DFT results

r²SCAN+rVV10 run on Mg2Ge2Se3Te3 (Cm, monoclinic) (remark: doubtful: it includes the strain energy of another functional's geometry) finished: formation energy per atom = -0.43 eV/atom